1. Cr₃V₃C in Fd3̄m, cubic, (111) face: the study of adsorption in HSE06+D4 (starting from r2SCAN's structures) adsorption energy of OH by HSE06+D4 -2.49 eV, adsorption energy of Cl by HSE06+D4 -2.99 eV, adsorption energy of Cl less that of OH by HSE06+D4 -0.50 eV